We ran DFT (r2SCAN) on the (100) surface of Co3Ga (I4/mmm) (5.4 Å film) and found that its density of states N(E) averaged over approximately E_F ± 0.2 eV is 0.610 states/eV per atom, its spin polarization near the Fermi level is -46.04 % and its largest atomic spin magnetic moment is 1.921 μB.